With PBEsol, we obtain for rutile TiO$_{2}$ (P21/c film in (101) orientation, strained -2% along both in-plane directions) (remark: not checked against measurements) a deformation energy vs. the unstressed lattice of 29.5 meV per formula unit and a mean biaxial stress (negative if compressive) of -7.9 GPa. With PBEsol, we obtain for perovskite SrTiO3 ((001) film at +3% biaxial strain, space group Ima2) (remark: not checked against measurements) a deformation energy vs. the unstressed lattice of 64.0 meV per formula unit and a mean biaxial stress (negative if compressive) of 5.4 GPa. With PBEsol, we obtain for perovskite KNbO3 ((001) film at +2% biaxial strain, space group Amm2) (remark: not checked against measurements) a deformation energy vs. the unstressed lattice of 18.0 meV per formula unit and a mean biaxial stress (negative if compressive) of 2.7 GPa. Calculations on perovskite-structured LaLuO$_{3}$ (P21/m film in (001) orientation, strained +2% along both in-plane directions) with LDA (remark: not checked against measurements) yield a deformation energy vs. the unstressed lattice of 47.8 meV per formula unit and a mean biaxial stress (negative if compressive) of 5.4 GPa. Calculations on perovskite GdScO3 ((001) film at +3% biaxial strain, space group Cc) with LDA (remark: not checked against measurements) yield a deformation energy vs. the unstressed lattice of 227.8 meV per formula unit and a mean biaxial stress (negative if compressive) of 4.8 GPa. Calculations on TiO$_{2}$:Al (rutile, 2 Al_Ti + 1 V_O in 8 f.u.) (film orientation: (100), biaxial strain: 0%, space group: Cm, configuration: lowest in energy found) with LDA (remark: not checked against measurements) yield a deformation energy vs. the unstressed lattice of 0.0 meV per formula unit and a mean biaxial stress (negative if compressive) of 0.0 GPa. With PBEsol, we obtain for TiO$_{2}$:Ga (rutile, 2 Ga_Ti + 1 V_O in 8 f.u.) (lowest-energy arrangement considered, (101) film with in-plane lattice parameters fixed to those of IrO$_{2}$, SG P1) (remark: not checked against measurements; for one orientation of the dopants) a deformation energy vs. the unstressed lattice of 10.2 meV per formula unit, a mean biaxial stress (negative if compressive) of -3.4 GPa, an imposed in-plane lattice strain via the basal cell edge (+ = tensile) of -2.65 % and an in-plane lattice-mismatch strain via c (negative if compressive) of 6.28 %. Calculations on a rutile TiO$_{2}$ supercell (8 formula units) with 1 Hf substituting for Ti (coherent (110) epilayer on IrO$_{2}$ substrate, SG Cm) with LDA (remark: not checked against measurements; functionals give different space groups; for one orientation of the dopants) yield a deformation energy vs. the unstressed lattice of 132.4 meV per formula unit, a mean biaxial stress (negative if compressive) of 4.2 GPa, an imposed in-plane lattice strain via the basal cell edge (+ = tensile) of -3.20 % and an in-plane lattice-mismatch strain via c (negative if compressive) of 6.23 %.